DFT results

r2SCAN+rVV10 on rescaled rev-vdW-DF2 geometries predicts that one H_Si substitutional defect at 5.4 Å depth under the C49-TiSi₂(021) surface with Si termination (axes a < c < b, H sits at the side of the vacancy, whose formation is included) (remark: the same calculation in rev-vdW-DF2 missed its lab check on pure metals; the real surface would probably be partly covered by its own adatoms) has an energy to substitute H for Si, with H from ½ H₂(g) and Si returned to Si(s) of 1.42 eV.
PBEsol on r2SCAN geometries predicts that Sb on Ti's site in amorphous TiB2 (mean over sites) (remark: not checked against measurements; a learned potential made the glass) has a substitutional formation energy referenced to bulk Sb and bulk Ti of 4.75 eV.
rev-vdW-DF2 predicts that a single Nb-for-Co substitution 4.1 Å under the mixed Al–Co termination of CoAl(110) (remark: this method missed its lab check on pure metals) has a Nb-on-Co substitutional formation energy E_form with chemical potentials from the elemental solids (Co ferromagnetic) of 2.76 eV.
BEEF-vdW on rescaled rev-vdW-DF2 geometries predicts that Hf in place of one Ni atom 1.7 Å below the ferromagnetic Ni(100) surface (remark: the same calculation in rev-vdW-DF2 missed its lab check on pure metals) has a Hf-on-Ni substitutional formation energy E_form with chemical potentials from the elemental solids (Ni ferromagnetic) of -1.37 eV and a segregation energy relative to the equivalent site 5.2 Å below the surface (negative if this site is favored) of -0.16 eV.
PBEsol on r2SCAN geometries gives Zr at an W site in a-Ta₄₀W₃₅Si₂₅ (averaged over sites) (remark: not checked against measurements; a learned potential made the glass; only 2 sites gave a value) a substitutional formation energy referenced to bulk Zr and bulk W of -0.13 eV.
RPBE on rescaled rev-vdW-DF2 geometries predicts that the Ru_Si defect 0.4 Å beneath the Sc-terminated (010) surface of ScSi (axis convention c < a < b) (remark: the same calculation in rev-vdW-DF2 missed its lab check on pure metals) has an E_sub (Ru replacing Si, solid Ru and Si as references) of 1.01 eV.
rev-vdW-DF2 gives a single zinc atom substituted into the ruthenium lattice 4.4 Å beneath the (101̄1) face (remark: this method missed its lab check on pure metals) an E_sub (Zn replacing Ru, solid Zn and Ru as references) of 0.50 eV.
BEEF-vdW on rescaled rev-vdW-DF2 geometries predicts that Sc_Si in NiSi₂(111) (Si-terminated, top-plane site) (remark: the same calculation in rev-vdW-DF2 missed its lab check on pure metals) has an E_sub (Sc replacing Si, solid Sc and Si as references) of -0.84 eV and a segregation energy relative to the equivalent site 4.6 Å below the surface (negative if this site is favored) of -0.25 eV.
rev-vdW-DF2 predicts that Sc_Si in NbSi₂(101̄2) (Si termination, depth 4.1 Å) (remark: this method missed its lab check on pure metals) has an E_sub (Sc replacing Si, solid Sc and Si as references) of 1.21 eV.
r2SCAN predicts that Ta-site V in amorphous Ta₅₀C₂₅N₂₅ (averaged over sites) (remark: not checked against measurements; a learned potential made the glass) has a substitutional formation energy referenced to bulk V and bulk Ta of 0.08 eV.
rev-vdW-DF2 gives a single Zn-for-Ti substitution 5.1 Å under the mixed Si–Ti termination of Ti₅Si₃(0001) (remark: this method missed its lab check on pure metals) an E_sub (Zn replacing Ti, solid Zn and Ti as references) of 1.74 eV.
r2SCAN+rVV10 on rescaled rev-vdW-DF2 geometries gives a single sulfur atom in place of Si in the top plane of the Mo/Si-terminated tetragonal MoSi₂ (110) surface (S moves off-site on relaxation) (remark: the same calculation in rev-vdW-DF2 missed its lab check on pure metals) a reaction energy for substituting S for Si, consuming H₂S(g) and releasing H₂(g) and Si(s) of -0.97 eV and a segregation energy relative to the equivalent site 4.5 Å below the surface (negative if this site is favored) of -2.32 eV.
r2SCAN+rVV10 on rescaled rev-vdW-DF2 geometries gives a single Sb-for-Si substitution 3.3 Å under the mixed Ni–Si termination of NiSi(010) (b < a < c setting) (remark: the same calculation in rev-vdW-DF2 missed its lab check on pure metals) an E_form(Sb_Si) with respect to SbH₃(g) − 3/2 H₂(g) and solid Si of 0.16 eV and a segregation energy relative to the equivalent site 5.0 Å below the surface (negative if this site is favored) of -0.09 eV.
rev-vdW-DF2 gives H_Si in IrSi(011) (Si termination, depth 2.7 Å) (b < a < c setting) (remark: this method missed its lab check on pure metals) an energy to substitute H for Si, with H from ½ H₂(g) and Si returned to Si(s) of 2.78 eV.
rev-vdW-DF2 gives Ta-substituted Mo(111) (one host atom replaced in the top layer) (remark: this method missed its lab check on pure metals) an E_sub (Ta replacing Mo, solid Ta and Mo as references) of -0.17 eV and a segregation energy relative to the equivalent site 5.2 Å below the surface (negative if this site is favored) of 0.20 eV.
RPBE on r2SCAN geometries predicts that Hf at an W site in a-Ru₄₆W₂₈N₂₆ (averaged over sites) (remark: not checked against measurements; a learned potential made the glass; only 2 sites gave a value) has a substitutional formation energy referenced to bulk Hf and bulk W of -1.80 eV.